First-principles data

At the rev-vdW-DF2//r²SCAN+rVV10 level, the reaction BH3(g) + H* → BH2* + H2(g) (exchange with a surface group; the two bonds swap partners) at a surface Ge atom on H-terminated Ge(111) (1.25 nm² slab cell) (remark: not checked against measurements) shows an overall reaction energy, from separated reactants to separated products of -0.11 eV.

According to rev-vdW-DF2//r²SCAN+rVV10, Ti(OiPr)4 adsorbed on bare InP(110) (molecular adsorption, coverage 0.51 nm⁻²) (remark: the same calculation in r2SCAN+rVV10 missed its lab check) has an adsorption energy, negative when adsorption is favourable of -1.57 eV.

According to r²SCAN, interstitial B at the Σ5 (310)[001] symmetric tilt grain boundary in L12 Al3Sc (1.89 solute atoms per nm²) has a minimum B-Al distance of 2.05 Å, a minimum B-Sc distance of 2.29 Å and a grain boundary expansion relative to the clean boundary, measured along the boundary normal of 0.05 Å.

At the HSE06 on r²SCAN+rVV10 geometries level, wurtzite-type AlN with boron substituted on 8.33% of the cation sites (fully relaxed Al44B4N48 supercell, one special quasi-random structure) (remark: this method missed its lab check) shows a calculated energy gap (counting any defect levels) of 5.7 eV.